Calculated properties

compound	space group	case	theory	remark	migration barrier for O by vacancies along the easiest path [eV]
Al3O3N	R-3m	-	r2SCAN (on a learned potential's structures, which DFT didn't relax again where its forces were small, with any size correction from that potential's own relaxations)	-	1.93
Ba3Hf2O7	I4/mmm	-	r2SCAN (on a learned potential's structures, which DFT didn't relax again where its forces were small, with any size correction from that potential's own relaxations)	-	0.81
Cu3MgFe2O8	R-3m	-	r2SCAN+U (on a learned potential's structures, which DFT didn't relax again where its forces were small, with any size correction from that potential's own relaxations)	-	0.87
NiMnSc2O6	P21/c	-	r2SCAN+U (on a learned potential's structures, which DFT didn't relax again where its forces were small, with any size correction from that potential's own relaxations)	here with no correction for the supercell's size	0.89
Gd5Y3O12	I212121	-	r2SCAN (on a learned potential's structures, which DFT didn't relax again where its forces were small, with any size correction from that potential's own relaxations)	here with no correction for the supercell's size	0.91
HfSiO4 (hafnium orthosilicate)	I41/amd	-	r2SCAN (on a learned potential's structures, which DFT didn't relax again where its forces were small, with any size correction from that potential's own relaxations)	here with no correction for the supercell's size	1.20
Ruddlesden-Popper Ba2ZrO4	-	-	r2SCAN (on a learned potential's structures, which DFT didn't relax again where its forces were small, with any size correction from that potential's own relaxations)	-	0.67
Li5Mn2Fe3O10	C2/c	ion: O, by: vacancy, directions: 1	r2SCAN+U (on a learned potential's structures, which DFT didn't relax again where its forces were small, with any size correction from that potential's own relaxations)	here with no correction for the supercell's size	1.38
double perovskite Ba2MgMoO6	-	-	r2SCAN+U (on a learned potential's structures, which DFT didn't relax again where its forces were small, with any size correction from that potential's own relaxations)	-	1.45
Ca8Fe5Al3O20	P1	-	r2SCAN+U (on a learned potential's structures, which DFT didn't relax again where its forces were small, with any size correction from that potential's own relaxations)	here with no correction for the supercell's size	0.74
Cu2Sc2O5	Pna21	-	r2SCAN+U (on a learned potential's structures, which DFT didn't relax again where its forces were small, with any size correction from that potential's own relaxations)	here with no correction for the supercell's size	1.74
LiLa3MnO7	P21/m	-	r2SCAN+U (on a learned potential's structures, which DFT didn't relax again where its forces were small, with any size correction from that potential's own relaxations)	here with no correction for the supercell's size	0.77